Computed values

r2SCAN meta-GGA gives CuCoOS [P21/m] a density of states at the Fermi level of 0.30 per eV per atom.
r2SCAN meta-GGA predicts that Sr2RhGa6 [P-3m1] has a density of states at the Fermi level of 0.40 per eV per atom.
r2SCAN meta-GGA predicts that La2Rh3Si [R-3m] has a density of states at the Fermi level of 0.46 per eV per atom.
r2SCAN meta-GGA predicts that ZrTiNi [P4/nmm] has a density of states at the Fermi level of 0.50 per eV per atom.
r2SCAN meta-GGA predicts that Ba3Sn [P63/m] has a density of states at the Fermi level of 0.57 per eV per atom.
r²SCAN+rVV10 predicts that La4GaTe3 [P2/c] has a density of states at the Fermi level of 0.38 per eV per atom.
r2SCAN meta-GGA predicts that Ni6GeAs [P4/mmm] has a density of states at the Fermi level of 0.56 per eV per atom.
r2SCAN meta-GGA predicts that LiPa2Pt3 [C2/m] has a density of states at the Fermi level of 0.88 per eV per atom.
r2SCAN meta-GGA gives Eu2Sc2Sn2O [I4/mmm] a density of states at the Fermi level of 0.16 per eV per atom.
r2SCAN meta-GGA predicts that ZrPd5Pt2 [Pbam] has a density of states at the Fermi level of 0.70 per eV per atom.
r²SCAN+U gives Fe3V5O16 [P2] a density of states at the Fermi level of 0.011 per eV per atom.
r2SCAN meta-GGA gives La2FeCo3 [Cmcm] a density of states at the Fermi level of 0.66 per eV per atom.
r2SCAN meta-GGA predicts that BaSr3Cu [Pm-3m] has a density of states at the Fermi level of 0.81 per eV per atom.
r2SCAN meta-GGA predicts that CrCo2 [Cmcm] has a density of states at the Fermi level of 0.66 per eV per atom.
r2SCAN meta-GGA gives Ba3RhIn [C2/m] a density of states at the Fermi level of 0.49 per eV per atom.
r2SCAN meta-GGA gives Pa2RhC2 [I4/mmm] a density of states at the Fermi level of 0.52 per eV per atom.
r²SCAN+U gives Sr3Ni2O6 [I4/mmm] a density of states at the Fermi level of 0.28 per eV per atom.
r2SCAN meta-GGA predicts that Cu2Zn6Al [C2/m] has a density of states at the Fermi level of 0.27 per eV per atom.
r2SCAN meta-GGA predicts that Cu5Si [Amm2] has a density of states at the Fermi level of 0.26 per eV per atom.
r2SCAN meta-GGA gives RhIr2Ga8 [C2/m] a density of states at the Fermi level of 0.24 per eV per atom.
r2SCAN meta-GGA gives La6RuIr2Au [R3] a density of states at the Fermi level of 0.66 per eV per atom.
r2SCAN meta-GGA predicts that Ta4Nb4Mo3 [C2/m] has a density of states at the Fermi level of 0.99 per eV per atom.
r2SCAN meta-GGA gives Y2NiGa [P4/mmm] a density of states at the Fermi level of 0.49 per eV per atom.
r2SCAN meta-GGA predicts that Mg8Ir2Bi3 [Cmmm] has a density of states at the Fermi level of 0.34 per eV per atom.